DFT results

SrPtGe₃ [No. 107] (biaxially strained by -4.5% in the (001) plane) was studied in r2SCAN, where its near-Fermi-level density of states (DOS, window half-width ≈ 0.2 eV) equals 0.243 states/eV per atom, its elastic strain energy equals 36.09 meV atom⁻¹ and its average of the two in-plane principal stresses (tension taken as positive) equals -6.762 GPa.

Within HSE06, YPd4Cu2Si [R-3m] (+1.5% biaxial strain in the (0001) plane) is found to have a near-Fermi-level density of states (DOS, window half-width ≈ 0.2 eV) of 0.375 states/eV per atom, an elastic strain energy of 4.566 meV atom⁻¹ and an average of the two in-plane principal stresses (tension taken as positive) of 3.164 GPa.

NbWMo [No. 12] (16 GPa) was studied in LDA, where its near-Fermi-level density of states (DOS, window half-width ≈ 0.2 eV) equals 0.469 states/eV per atom.

Rb2BaZn2S4 [P-1] (P-1 order with 25% unlike pairs) was studied in r2SCAN, where its crystal density equals 3.551 g/cc, its mean nearest-neighbor separation equals 2.621 Å, its lattice parameter a equals 8.075 Å, its lattice constant b equals 8.810 Å and its c-axis length equals 8.826 Å.

Within PBEsol, MnB4 [Immm] is found to have a net magnetic moment μ of 0.10 μ_B/atom.

Within SCAN+rVV10, Sc5IrIn4 [P4/mmm] (-0.5% biaxial strain in the (001) plane) is found to have a near-Fermi-level density of states (DOS, window half-width ≈ 0.2 eV) of 0.804 states/eV per atom.

Within PBEsol, Sc4PtZnAlGa [R3m] is found to have an E_form of -0.68 eV/atom.

MgSbF₅ [No. 71] was studied in HSE06, where its calculated band gap equals 3.51 eV.

ordered Hf₀.₅Zr₀.₅Se₅ [No. 38] (biaxially strained by -1.2% in the (001) plane) was studied in r²SCAN+D3(BJ), where its elastic strain energy equals 3.053 meV atom⁻¹ and its average of the two in-plane principal stresses (tension taken as positive) equals -1.600 GPa.

titanium(IV) oxide [No. 160] was studied in HSE06+D3(BJ), where its calculated lowest direct bandgap equals 2.726 eV. When TiO2 (anatase, I41/amd) is measured, the smallest direct gap is 3.5 eV.

Fe2Co7 [P-62m] was studied in r2SCAN, where its volume per atom equals 11.0 Å³ per atom.

Within PBEsol, caesium tellurite [No. 150] is found to have a modulus of rigidity (Hill average) of 7.18 GPa, a Young's modulus (Voigt–Reuss–Hill average) of 19.27 GPa, an elastic modulus C11 of 35.94 GPa, an elastic modulus C12 of 18.78 GPa and an elastic modulus C13 of 11.13 GPa.